When Ta2Au (space group P42/mnm) is calculated with r2SCAN, the density is 17.67 g/cm³, the energy above competing phases is 75 meV/atom, the cohesive energy is 6.46 eV/atom and the states at Fermi level is 0.79 per eV per atom.
We ran r2SCAN+rVV10 on ZrSe5 (space group Cmcm, No. 63) and found that its density is 5.11 g/cm³, its energy above competing phases is 37 meV/atom, its cohesive energy is 4.04 eV/atom and its states at Fermi level is 0.01 per eV per atom.
When a neutral O vacancy in BaSrNiWO6 (space group F-43m) (O-rich) is calculated with r2SCAN+U, the formation energy is 5.62 eV.
When Sn2Hg3Ag4Se9 (space group P1, No. 1) is calculated with r2SCAN, the electronic permittivity by r2SCAN is 9.30.
When the neutral N vacancy in Zr2SiN (space group P63/mmc, No. 194) (N-rich growth conditions) is calculated with r2SCAN, the formation energy is 3.97 eV.
When orthorhombic Pt3Si is calculated with r2SCAN, the net magnetic moment is 0.00 μB/atom.
We ran r2SCAN on Pt2Sc7S2 (space group Imm2, No. 44) and found that its density is 5.89 g/cm³, its energy above competing phases is 33 meV/atom, its cohesive energy is 5.44 eV/atom and its states at Fermi level is 0.74 per eV per atom.
When 3R-tantalum(IV) selenide is calculated with r2SCAN+rVV10, the largest atomic moment is 0.40 μB, the magnetisation is 0.00 T and the lead of parallel spins over the best other order is -29 meV per magnetic atom.